* CNb2STe in P3m1, No. 156: rVV10 (remark: without LO-TO splitting) highest zone-center phonon frequency 551 cm-1
* Cl2I2K2Mg in I4/mmm, No. 139, Te_Cl, substitution level 1/10: optB86b-vdW net spin moment of the cell 0.999 μB, largest spin moment on one atom 0.367 μB
* InNbTi2(110) surface in Fm-3m, No. 225, t_film = 4.6 Å: LDA density of states within about 0.2 eV of the Fermi level 1.427 states/eV per atom
* F6HfLi2 in P-31m, No. 162, Vac_F (q = 0), simulation box of 27 atoms: DD-PBE0 calculated widest gap near the Fermi level 7.402 eV, calculated gap between filled and empty levels 4.204 eV, net spin moment of the cell 1 μB, largest spin moment on one atom 0.373 μB
* Ir2Cu3Al5 in C2/m, Ag substituting for Cu (10-fold site), 1 in 12: HSE06 density of states within about 0.4 eV of the Fermi level 0.275 states/eV per atom
* SbTi3(111) surface in Pm-3m, No. 221, t_film = 9.5 Å: LDA work function 4.33 eV
* Ni2PtSi4(11-20) surface in R-3m, No. 166, t_film = 7.3 Å: HSE06 calculated band gap 0.00 eV
* FeGa in R-3m, No. 166, Cd_Ga (site 1 of 3), substitution level 1/13: r2SCAN+rVV10 density of states within about 0.4 eV of the Fermi level 0.471 states/eV per atom, spin polarisation near the Fermi level -59.20 %, net spin moment of the cell 31.69 μB, largest spin moment on one atom 2.768 μB